sulfur in +1%-strained Al₃₀Ga₁₈N₄₈ by VASP (PBEsol, Makov-Payne) → depth of the transition level between the +1 and −1 charge states -0.635 eV, correlation energy (U) 1.36 eV
tin in −2%-strained Al₂₈Ga₁₉B₁N₄₈ by our DFT code (r2SCAN, Freysoldt) → depth of the transition level between the +1 and −1 charge states -0.0844 eV, correlation energy (U) 0.264 eV, Franck-Condon ionization energy 1.21 eV
oxygen in +1.5%-strained Al₁₂Ga₃₆N₄₈ by VASP (PBEsol, Makov-Payne) → depth of the transition level between the +1 and −1 charge states -0.790 eV, correlation energy (U) 1.65 eV
oxygen in −1%-strained Al₄₈N₄₈ by VASP (PBEsol, Makov-Payne) → depth of the transition level between the +1 and −1 charge states 0.172 eV, correlation energy (U) -0.227 eV, Franck-Condon ionization energy 1.89 eV
Sn in Al36Ga12N48 by HSE (32% exact exchange) with Kumagai-Oba charge correction → depth of the transition level between the +1 and −1 charge states 0.668 eV, correlation energy (U) -0.159 eV, Franck-Condon ionization energy 2.12 eV
selenium in −1%-strained Al₄₂Ga₆N₄₈ by our DFT code (r2SCAN, Freysoldt) → depth of the transition level between the +1 and −1 charge states -0.0102 eV, Franck-Condon ionization energy 0.857 eV
selenium in −1%-strained Al₃₀Ga₁₆B₂N₄₈ by VASP (PBEsol, Makov-Payne) → depth of the transition level between the +1 and −1 charge states 0.0388 eV, correlation energy (U) 0.0254 eV, Franck-Condon ionization energy 0.836 eV
tin in −2%-strained Al₃₈Ga₈In₂N₄₈ by VASP (PBEsol, Makov-Payne) → depth of the transition level between the +1 and −1 charge states 0.195 eV, correlation energy (U) -0.128 eV, Franck-Condon ionization energy 1.41 eV
silicon in +1.5%-strained Al₄₃Ga₅N₄₈ by HSE (32% exact exchange) with Kumagai-Oba charge correction → depth of the transition level between the +1 and −1 charge states -0.0190 eV, correlation energy (U) 0.148 eV, Franck-Condon ionization energy 1.53 eV
Sn in Al26Ga19In3N48 at +2% strain by our DFT code (r2SCAN, Freysoldt) → depth of the transition level between the +1 and −1 charge states -0.399 eV, correlation energy (U) 0.878 eV, Franck-Condon ionization energy 0.941 eV
tin in −1%-strained Al₃₈Ga₆In₄N₄₈ by VASP (PBEsol, Makov-Payne) → depth of the transition level between the +1 and −1 charge states 0.00407 eV, correlation energy (U) 0.0819 eV, Franck-Condon ionization energy 1.39 eV
carbon in −2%-strained Al₃₂Ga₁₄B₂N₄₈ by VASP (PBEsol, Makov-Payne) → depth of the transition level between the +1 and −1 charge states 0.330 eV, Franck-Condon ionization energy 1.65 eV